Q: What does WC give for the lithium indium phosphide Li5InP (P4/mmm, tetragonal)?
A: The N(E) within ~0.2 eV of E_F is 0.444 states/eV per atom.

Task: estimate the PBEsol result for MoVAl intermetallic (I4mm, tetragonal).
Answer: volume per atom 14.6 Å³ per atom

Q: What does LDA give for the magnesium zinc oxide Mg2ZnO3 (P-3m1, trigonal)?
A: The lowest optical phonon frequency at Γ (imaginary shown as negative) is 148.5 1/cm, the orientationally averaged electronic relative permittivity ε_r,∞ is 3.623, the mean long-wavelength refractive index is 1.903 and the extraordinary minus ordinary refractive index is -0.021.

Q: What does MACE-MPA-0 (machine-learned potential) give for 27R-silicon carbide (+4.5% uniaxial deformation along [0001])?
A: The strain energy is 32.63 meV/atom and the uniaxial stress (tension positive) is 21.23 GPa.